{"formula": "Al3PdCo2", "sg": "P4/mmm", "xc": "PBEsol", "density of states within about 0.4 eV of the Fermi level [states/eV per atom]": 0.441}